crystal; space group; case; functional; remark; result
Ga3AlN2As2; Cm; -; DFT (r2SCAN); -; electronic DOS in a window of about ±0.4 eV centered on the Fermi energy 0.098 states/eV per atom
V3Te; Pm-3n, No. 223; point defect Ta_V, 1/24 substitution; DFT-PBEsol; -; electronic DOS in a window of about ±0.4 eV centered on the Fermi energy 0.643 states/eV per atom
LaYCoIn; Cmc21; -; DFT-PBEsol; -; "electronic DOS in a window of about ±0.4 eV centered on the Fermi energy 0.736 states/eV per atom; alloy formation enthalpy from the Cmcm parent compounds La2CoIn and Y2CoIn -4.448 meV atom⁻¹"
Zr2V3Cr; R-3m, No. 166; point defect Ta_V, 1/12 substitution; DFT-PBEsol; -; electronic DOS in a window of about ±0.4 eV centered on the Fermi energy 1.443 states/eV per atom
Nb4AsP3; Cm; Sb substituting for As (site 1 of 2), 1 in 4; DFT (r2SCAN); doubtful: the average over energy may be far from the value at the Fermi level itself, and can even change the other way; electronic DOS in a window of about ±0.4 eV centered on the Fermi energy 0.259 states/eV per atom
VSnS2Se2; Cm; N substituting for Se (next to 1 Sn and 2 V), 1 in 12; DFT (r2SCAN); -; "electronic DOS in a window of about ±0.4 eV centered on the Fermi energy 0.361 states/eV per atom; spin polarization near the Fermi level 58.49 %; total spin magnetic moment of the cell 5.019 μ_B; largest atomic spin magnetic moment 1.353 μ_B"
TiTa5Al2C4; P-3m1, No. 164; point defect Sc_Ta (site 2 of 3), 1/20 substitution; r2SCAN+SOC; -; electronic DOS in a window of about ±0.4 eV centered on the Fermi energy 0.278 states/eV per atom
YNpSb2; P4/mmm, No. 123; -; DFT (r2SCAN); -; "electronic DOS in a window of about ±0.4 eV centered on the Fermi energy 0.270 states/eV per atom; spin polarization near the Fermi level 62.36 %; largest atomic spin magnetic moment 3.760 μ_B; alloy formation enthalpy from the Fm-3m parent compounds NpSb and YSb -68.08 meV atom⁻¹"